First-principles data

formula; space group; system; method; remark; result
Pb2SbI; R-3m; -; PBEsol; without LO-TO splitting; highest zone-center phonon frequency 109 cm-1
NiCuIn₄; P4/mmm, no. 123; -; PET-OMat-S (machine-learned potential); -; bulk modulus 61 GPa
MgCdZnS₃; R3m, no. 160; -; optB88-vdW; doubtful: it includes the strain energy of another functional's geometry; formation energy -1.10 eV/atom
AuInS₂; P-4m2, no. 115; -; r2SCAN; -; "density 6.460 g/cm³; mean distance to the nearest neighbour 2.502 Å; lattice constant a 4.067 Å; lattice constant c 5.841 Å; mean distance from the Au site to its 4 nearest neighbours 2.506 Å"
K₂Pb₂S₃; C2/m, no. 12; -; LC-ωPBE; without LO-TO splitting; highest zone-center phonon frequency 291 cm-1
Mg4RhCu; I422; -; HSEsol; -; volume 17.8 Å³/atom
Rb₂SrSnS₄; I-42m, no. 121; on the lattice of K2SrSnS4; HSEsol; -; calculated smallest direct gap 3.367 eV
TiNbC₂; R-3m, no. 166; -; PBEsol; -; "density of states within about 0.2 eV of the Fermi level 0.311 states/eV per atom; mean Fermi velocity 6.214 10⁵ m/s; Drude plasma energy (mean over directions) 5.800 eV; Drude plasma energy (in the basal plane) 5.747 eV; Drude plasma energy (along c) 5.903 eV; resistivity times mean free path, ρλ (mean over directions) 9.841 10⁻¹⁶ Ω m²"
Au₂In₂S₃Se; C2, no. 5; -; PET-MAD-S 1.6 (machine-learned potential); -; volume 25.1 Å³/atom
GaAs; I4mm, no. 107; -; GAM; -; "resistivity times mean free path, ρλ (in the basal plane) 8.679 10⁻¹⁶ Ω m²; resistivity times mean free path, ρλ (along c) 63.86 10⁻¹⁶ Ω m²"
Be₄Br₆ICl; P1, no. 1; -; LDA; -; mean electron effective mass 0.51 m_e
Pb4Te4SeS; P2/m; -; LDA; -; volume 29.1 Å³/atom
SrPtGa; P63/mmc; -; r2SCAN; -; volume 24.2 Å³/atom
NbCu₂; Immm, no. 71; -; r2SCAN; -; "density of states within about 0.2 eV of the Fermi level 0.480 states/eV per atom; mean Fermi velocity 4.089 10⁵ m/s; Drude plasma energy (mean over directions) 5.167 eV; resistivity times mean free path, ρλ (mean over directions) 12.44 10⁻¹⁶ Ω m²"
TaV₂N; C2/m, no. 12; -; r2SCAN+rVV10; -; formation energy -0.88 eV/atom
RuCoAl₂; Cmmm, no. 65; -; r2SCAN; -; volume 12.4 Å³/atom
Ga3Al2As3P2; Cm; +0.75% shear strain between [001] and [010]; GW (G0W0 from PBEsol); -; calculated band gap 1.86 eV
PbSe₂; Pa-3, no. 205; +2.4% biaxial strain in the (111) plane, other dimensions held; PBEsol; -; lowest optical phonon at the zone centre (negative if imaginary) 19.59 cm⁻¹
orthorhombic perovskite YScO₃; -; -; HSE06; -; calculated smallest direct gap 6.336 eV
Ag2AlGaS4; I-4; -; r2SCAN; -; static dielectric constant 8.3
InGa₄Sb₂As₃; R3m, no. 160; -; PBEsol; -; formation energy -0.16 eV/atom
SnAu₂InSb₂; P-4m2, no. 115; -; PET-OMat-S (machine-learned potential); -; volume 26.3 Å³/atom
CaIn2O4; Fd-3m; -; HSE06; -; volume 14.3 Å³/atom
Ga₂At₃; I4₁/amd, no. 141; +1.5% biaxial strain in the (110) plane, other dimensions held; r2SCAN; -; "energy relative to the unstrained cell 2.068 meV/atom; mean in-plane stress, positive in tension 0.553 GPa"